- regular network Al-O bond near the interface of a-InGaZnO₄ with an a-Al₂O₃ overlayer, 0.1 Å into the amorphous InGaZnO4 from interface 1, total charge 0, reaction: Al-O + H2 → Al-H + H-O: r²SCAN+rVV10 (remark: one path at one site in one model; the bonds that change differ from those named; not checked against measurements) ΔE = E_final − E_initial 1.67 eV
- N(CH₃)₂ adlayer on the W(110) surface, surface cell area 1.14 nm²: r²SCAN+rVV10//rev-vdW-DF2 (remark: lies above a mixture of thinner and denser layers in rev-vdW-DF2) adlayer formation energy per adsorbate at 4.4 nm⁻², from CH₄(g), NH₃(g) and H₂(g) 0.86 eV
- amorphous SiO2 with 4.1 OH per nm², bis(cyclopentadienyl)dihydridomolybdenum adsorbed on a full inhibitor layer of (dimethylamino)trimethylsilane (bound by SiMe3(NMe2) + H* → SiC3H9* + C2H7N; 2.8 per nm²), 1.45 nm² cell: transition-state theory on HSE06-D3(BJ)//r²SCAN+rVV10 (remark: not checked against measurements; one patch of a glass that a learned potential made; the slab has a lower form; with estimated vibrations) activation energy for molecular desorption from the Arrhenius equation at 250 °C 0.53 eV, base-10 logarithm of the rate constant for desorption of the intact molecule in s⁻¹ at 150 °C 10.7, base-10 logarithm of the rate constant for desorption of the intact molecule in s⁻¹ at 250 °C 11.9, base-10 logarithm of the rate constant for desorption of the intact molecule in s⁻¹ at 350 °C 12.7
- clean (110) surface of RuAl, C atom (in C2H6Al; bonded to 3 H and Al, and to Ru of the surface) of reacted AlMe2Cl (split into C2H6Al (on Ru) and Cl (on Al and Ru)), 1.00 nm⁻² coverage: PBEsol ΔSCF on r²SCAN+rVV10 geometries (remark: not checked against measurements; other products may be lower) shift in C 1s binding energy from that of C bonded to 3 H and Al in gas-phase dimethylaluminum chloride (DMAC), after adding the surface's pre-adsorption work function -1.53 eV
- perovskite BaTiO₃:Y,F (1 Y_Ti + 1 F_O per 8 f.u.), most stable of the configurations tested, unstressed, P1 space group: r²SCAN+rVV10 (remark: not checked against measurements) effective co-ordination number of titanium 4.7, largest Ti displacement magnitude u_max from ideal positions 0.22 Å, average Y bond length 2.207 Å, length of the shortest bond to any yttrium atom 2.195 Å, effective co-ordination number of yttrium 6, largest Y displacement magnitude u_max from ideal positions 0.04 Å
- β-trisilicon tetranitride, P–P complex (P_Si–P_Si), charge 0, Cs symmetry, local vibrational mode: the 4th highest of 4, in a phonon gap: DFT-r2SCAN (remark: its lab check passed, but had no case like this) harmonic wavenumber ν̃ 796 cm-1
- cyclo[CH₂CH₂CH₂CH₂CH₂]* on Si-terminated Mo₃Si(110): rev-vdW-DF2 (remark: this method missed its lab check on binding energies) ΔG_ads (harmonic approximation, 200 °C, 10 Pa) 0.68 eV, ΔG_ads (harmonic approximation, 300 °C, 10 Pa) 0.91 eV, ΔG_ads (harmonic approximation, 400 °C, 10 Pa) 1.15 eV
- gaseous Re(O)H⁻, quartet, anion of: hydridooxorhenium: ωB97M-V//ωB97X-D3(BJ) (remark: the doublet is spin-contaminated, so the true gap may differ much) electronic energy of the doublet relative to the quartet 0.16 eV
- dissociation of adsorbed SiH₂Cl₂ into SiHCl₂* and H* on Si-terminated t-WSi₂(112) (tetragonal): r²SCAN+rVV10//rev-vdW-DF2 (remark: not checked against measurements) reaction energy relative to isolated adsorbed species, without coadsorbate interactions -1.42 eV
- formation of [Cu(NO₃)₂(H₂O)₂]⁻ from [Cu(NO₃)(H₂O)₃] and NO₃⁻ in aqueous solution with release of H₂O, ligand, in any protonation state: nitrate: ωB97M-V/SMD//B3LYP-D4 with 12 explicit outer waters plus a DLPNO-CCSD(T) correction found without them (remark: the same calculation in ωB97M-V/SMD missed its lab check; the method's mean absolute error on like measurements is 2.3 log units) log10 of the association constant at 25 °C 0.3
- zinc-blende GaAs (F-43m), vacancy of As, net spin 1 μB at charge 0 and 0 μB at charge -1: DFT-r2SCAN (remark: one charge is never the lowest (negative U); from an extrapolated curve; such values missed their lab check) Franck–Condon energy EFC in final charge state 0, from the ground-state geometry of initial charge state -1 0.37 eV
- indium gallium zinc oxide (P2/m), H in an interstitial position (Hᵢ), row-ordered Ga/Zn, charge state +1, C1 symmetry (close to Cs): HSE06 at r²SCAN's lattice d(H–O) at the defect 0.966 Å, d(H···O) from the defect H to the closest acceptor it faces 2.105 Å
- aqueous-phase oxidation of SiH(SiH₃)(OH)-SiH₃ (a model cluster for silicon) by HO₂⁻ at the Si-Si bond, microsolvated by 3 additional H2O, c(etchant) = 1 mol/L, oxidation in multiple steps: PBE0-D3(BJ)/SMD//B3LYP-D4 (remark: this method missed its lab check) Gibbs energy of activation at 25 °C taken as the largest increase from the reactants or any preceding minimum 38.4 kJ mol⁻¹, log10 k (Eyring, per bond, k in s⁻¹, 25 °C, 1 M etchant) 6.1
- amorphous In-Ga-Zn oxide (In:Ga:Zn = 1:1:4), Zn atom (bonded to 4 O; 3.45 Å from the defect) at an O vacancy holding one H (charge -1; as H on metal; the missing O was bonded to 1 Ga and 3 Zn; nearest metals Ga at 1.7 Å, Zn at 2.0 Å, Zn at 2.5 Å, Zn at 2.6 Å and Zn at 3.3 Å): LAK on r²SCAN geometries (remark: such values missed their lab check; a learned potential made the glass; it may ionize in a larger cell; metals trap two of the electrons, and in HSE06 such forms are almost never as stable as charge +1; includes a lasting rearrangement of the glass) zinc-67 quadrupolar coupling C_Q 19.0 MHz
- H-WSTe/WSe₂ van der Waals bilayer (AbA CaC, upper layer ordered Te-W-S from the interface), registry given bottom first, anions in caps, strained to a shared lattice constant a: rev-vdW-DF2 with spin-orbit coupling (remark: not checked against measurements) valence band maximum with respect to the top-side vacuum level, at 0.06 of the Γ→K distance -5.938 eV, wavefunction weight on layer 1 from the bottom at the valence band edge Ev 3 %, wavefunction weight on layer 2 from the bottom at the valence band edge Ev 97 %, EC(K) − E_vac,top -5.133 eV, wavefunction weight on layer 1 from the bottom at the conduction band edge Ec 100 %, wavefunction weight on layer 2 from the bottom at the conduction band edge Ec 0.00 %
- AlMe3 adsorbed on bare NiSi(010), in the setting Pnma, whose b is the shortest axis, associative (non-dissociative) adsorption at 0.89 nm⁻²: rev-vdW-DF2 (remark: not checked against measurements; may include a relaxation of the slab itself; the thin slab distorts; the surface is metastable, as it has a lower form; at best metastable, as a reacted form is lower in r2SCAN+rVV10) adsorption energy relative to half a TMA dimer in the gas phase -0.58 eV